First-principles data

## ordered In0.8Al0.2Sb [I-4]
DFT-HSE06 results
ΔH_f: -0.24 eV per atom

## Rh3Pt6Zn2Cd [C2/m]
vdW-DF2 results
ΔH_f: -0.21 eV per atom

## Zr3Ta2AlC2 [P3m1]
DFT-PBEsol results
ΔH_f: -0.51 eV per atom

## ordered SnS0.125Se0.375Te0.5 [R-3m]
r2SCAN+rVV10+SOC results
remark: doubtful: it includes the strain energy of another functional's geometry
ΔH_f: -0.35 eV per atom

## BaPb3O4 [I4mm]
DFT-PBEsol results
remark: doubtful: it relaxed to a cell whose proportions differ from the given one's by over 8%
ΔH_f: -1.47 eV per atom

## Ti4InGeN2 [P-6m2]
DFT (LDA) results
ΔH_f: -1.41 eV per atom

## InBNP [Pmc2_1]
DFT-PBEsol results
ΔH_f: -0.15 eV per atom

## ordered In0.875Al0.125Sb [R3m]
PET-MAD-S 1.6+D3(BJ) (machine-learned potential) results
ΔH_f: -0.20 eV per atom

## Mg5CdTe3Se3 [Pmm2]
vdW-DF2 results
ΔH_f: -0.92 eV per atom

## Y6Al2N [Fm-3m]
DFT-HSE06 results
remark: doubtful: it includes the strain energy of another functional's geometry
ΔH_f: -0.63 eV per atom

## ZrIrCuAl [F-43m]
DFT-PBEsol results
ΔH_f: -0.63 eV per atom

## V3Ru [Pm-3n]
DFT-PBEsol results
ΔH_f: -0.27 eV per atom

## La4O [Pm-3m]
DFT-r2SCAN results
ΔH_f: -1.21 eV per atom

## Na2ThBr3Cl3 [P31m]
PET-OMat-S+D3(BJ) (machine-learned potential) results
ΔH_f: -2.11 eV per atom

## Zr2VN [Immm]
DFT-r2SCAN results
ΔH_f: -0.91 eV per atom

## CdHg2Te3 [I-4m2]
SOGGA results
ΔH_f: -0.19 eV per atom